First-principles data

Crystal  Space group  Case  Functional  Remark  Result  measured
Bi2 S3 Sb2 Se3  -  isolated sheet  LDA  -  calculated width of the largest electronic gap close to E_F 0.859 eV; calculated highest occupied to lowest unoccupied eigenvalue gap 0.859 eV  -
KNbO3  Pm  -  r2SCAN  -  calculated width of the largest electronic gap close to E_F 2.492 eV; calculated highest occupied to lowest unoccupied eigenvalue gap 2.492 eV  -
Li1 S1 Se1 Tl1  I212121  S_Se (q = 0), 32-atom cell  PBE0+SOC  -  calculated width of the largest electronic gap close to E_F 2.503 eV; calculated highest occupied to lowest unoccupied eigenvalue gap 2.503 eV  -
Cs2 I6 Sc1 Tl1  R-3  Br_I, 1 in 18  revPBE0  -  calculated width of the largest electronic gap close to E_F 4.166 eV; calculated highest occupied to lowest unoccupied eigenvalue gap 4.166 eV  -
Ge1 Te4 Ti1  -  Te_Ti (q = 0) in a sheet, 36-atom cell  HSE06  -  calculated width of the largest electronic gap close to E_F 0.956 eV; calculated highest occupied to lowest unoccupied eigenvalue gap 0.956 eV  -
ordered Sr0.75Ca0.25O  Cmmm  Ba_Ca, 1 in 4  DSH  -  calculated width of the largest electronic gap close to E_F 6.229 eV; calculated highest occupied to lowest unoccupied eigenvalue gap 6.229 eV  -
orthorhombic gallium(III) selenide  -  Va_Ga (q = 0), 45-atom cell  HSE06  -  calculated width of the largest electronic gap close to E_F 1.141 eV; maximum spin magnetic moment on a single atom 0.775 μB  undoped Ga2Se3 (phase not stated): band gap 2.0 eV
C3 Si2 Ti1  Cm  C_i (q = 0), 48-atom cell  DD-r²SCANH  -  calculated width of the largest electronic gap close to E_F 1.686 eV; calculated highest occupied to lowest unoccupied eigenvalue gap 1.686 eV  -
Mo2 O9 Zn3  P21/m  W_Mo (site 1 of 2), 1 in 4  HSE06  -  calculated width of the largest electronic gap close to E_F 4.511 eV; calculated highest occupied to lowest unoccupied eigenvalue gap 4.511 eV  -
PbFe2HfO6  Amm2  -  BEEF-vdW  not the ground state  calculated width of the largest electronic gap close to E_F 0.236 eV; calculated highest occupied to lowest unoccupied eigenvalue gap 0.236 eV  -
Cl5 Cs2 Mo1 O1  I4mm  -  HSE06  -  calculated width of the largest electronic gap close to E_F 2.667 eV; calculated highest occupied to lowest unoccupied eigenvalue gap 2.667 eV; maximum spin magnetic moment on a single atom 0.500 μB  -
Al1 Ga2 In1 Sb4  P-4m2  In_Al (q = 0), 32-atom cell  GW (G0W0 from r²SCAN)  -  calculated width of the largest electronic gap close to E_F 0.759 eV; calculated highest occupied to lowest unoccupied eigenvalue gap 0.759 eV  -